Within r2SCAN, S substituting for Si at the coincidence interface of tetragonal MoSi2(110) with Si-terminated 3C-SiC(111) (one solute atom per 0.71 nm², matched at 4:9 surface cells, rotated by 0.1°, SiC strained by -2% and -2.3%) (remark: not checked against measurements; an idealized interface, with no sites tried inside the SiC; includes a transfer of charge that parted faces wouldn't have) is found to have a free-surface segregation energy from a substitutional site in bulk MoSi2 (negative if bound) (solute on the SiC fracture surface) of -3.35 eV.